{"compound": "supported Ni_5 cluster on a single layer of MoTe2", "system": "most stable configuration found, no reaction with the surface", "method": "GGA-PBEsol", "remark": "the same calculation in r2SCAN+rVV10 missed its lab check; an atom lies within the surface; includes the cost of raising sunken adatoms to the surface; rests on an intact structure that is metastable against reacting with the surface", "binding energy per atom against isolated adatoms (positive if bound) [eV]": -0.65, "energy to detach one atom as an isolated adatom [eV]": -2.53}
{"compound": "In_2 cluster on the clean TaC(100) surface", "system": "most stable configuration found, no reaction with the surface", "method": "GGA-PBEsol", "remark": "the same calculation in r2SCAN+rVV10 missed its lab check", "binding energy per atom against isolated adatoms (positive if bound) [eV]": 0.26, "energy to detach one atom as an isolated adatom [eV]": 0.52, "binding energy per atom against free atoms (positive if bound) [eV]": 2.75}